We ran r2SCAN+rVV10 on the band of the bend of OH bonded to Si (2 modes per cell) at the reacting site before the step O-HfI3* + NH3 → O-HfI2(NH2)* + HI (earlier: HfI4 binds at O-H and loses I as HI) on α-cristobalite SiO2(101) surface with 4.9 single silanol groups per nm² (cell area 1.6 nm²) (remark: not checked against measurements) and found that its IR intensity per cell with the field normal to the surface is 120 km/mol.